Simulation summary

Calculations on substitutional osmium on the titanium site in rutile titanium dioxide (P4_2/mnm) (charge +2, spin 1, about C2h symmetry, nucleus: Ti with 6 O at 1.90 to 2.10 Å, 3.65 Å from the atom with the most spin, mean of 2 alike) with DD-PBE0 on HSE06 geometries (remark: not checked against measurements; the sign means little, as η is near 1) yield a ⁴⁷Ti QCC of -22.3 MHz.